First-principles data

| Formula | Symmetry | Method | Lowest q = 0 optical phonon frequency ν_opt (minus sign if imaginary) [cm-1] |
|---|---|---|---|
| intermetallic TiNb5NiPt | Pmm2, no. 25 | SevenNet-0 (machine-learned potential) | 82.60 |
| zirconium molybdenum germanide Zr2MoGe2 | P4/mbm, no. 127 | PBEsol | 70.50 |
| Al2Ga2NP3 | P3m1, no. 156 | PET-OMat-S (machine-learned potential) | 63.94 |
| intermetallic CoNiAgCu | Pmm2, no. 25 | EAM (force field) | 88.44 |